DFT results

At the PET-OMat-S (machine-learned potential) level, monoclinic Al₄In₂As₃Sb₃ (Cm) shows a K_0 of 51 GPa.